Simulation summary

When a Se_S center (site 3 of 3) in Zr₂SnS₆ in P3̄m1 (1 in 24) is calculated with DFT-r2SCAN (remark: doubtful: it includes the strain energy of another functional's geometry), the substitution energy is 0.38 eV.

When an Al_In center in HfAuIn in P6̄m2 (1 in 12) is calculated with DFT-PBEsol, the substitution energy is -0.68 eV.

When an As_Te center (site 1 of 5) in MgCd₅SeTe₅ in Pm (1 in 10) is calculated with optB88-vdW, the substitution energy is 1.39 eV.

We ran DFT (LDA) on a Ni_Hg center in cubic mercury telluride in F4̄3m (1 in 16) (remark: doubtful: it includes the strain energy of another functional's geometry) and found that its substitution energy is 1.01 eV.

We ran rVV10 on a Pd_Mo center in 2H-molybdenum disulphide in P6₃/mmc (1 in 18) and found that its substitution energy is 4.61 eV.

When P substituting for Ge (site 3 of 5) in Ge5Si2C in Pm (1 in 20) is calculated with DFT-PBEsol, the substitution energy is 0.65 eV.

We ran DFT-r2SCAN on a Mn_Nb center in Zr₂NbSi₂ in P4/mbm (1 in 6) and found that its substitution energy is 0.78 eV.

We ran PET-OMat-S (machine-learned potential) on a Mo_Mg center in antifluorite magnesium germanide (1 in 32) and found that its substitution energy is 2.42 eV.

When a Sb_Sn center (3-fold site) in Sn₂Ge₂STe₃ in R3m (1 in 8) is calculated with TPSS (remark: doubtful: it includes the strain energy of another functional's geometry), the substitution energy is 1.18 eV.

We ran DFT (LDA) on a N_O center (site 6 of 7) in K₃Na₃Nb₈P₅O₃₅ in R32 (1 in 35) (remark: doubtful: it includes the strain energy of another functional's geometry) and found that its substitution energy is 3.13 eV.

We ran mBEEF on a Sn_In center (next to 1 N) in In₃AlN₂As₂ in Cm (1 in 12) (remark: doubtful: it includes the strain energy of another functional's geometry) and found that its substitution energy is 0.29 eV.

When a Ge_Al center in MnAlF₅ in Cmcm (1 in 6) is calculated with DFT-r2SCAN (remark: doubtful: two programs disagree under PBEsol), the substitution energy is 7.61 eV.

When Sr substituting for K in K2AgCuTe2 in P-6m2 (1 in 8) is calculated with r2SCAN+rVV10 (remark: doubtful), the substitution energy is 0.07 eV.

We ran DFT-HSE06 on a Hg_Zn center in BeZnSi₂As₄ in I4̄ (1 in 4) (remark: doubtful: it includes the strain energy of another functional's geometry) and found that its substitution energy is 1.13 eV.

When a S_N center (site 3 of 4) in Hf₇ZrN₈ in P1̄ (1 in 16) is calculated with DFT-PBEsol, the substitution energy is 2.66 eV.

We ran DFT-HSE06 on a Nb_Ta center (next to 8 Ta) in Ta₇Mo in C2/m (1 in 28) and found that its substitution energy is 0.02 eV.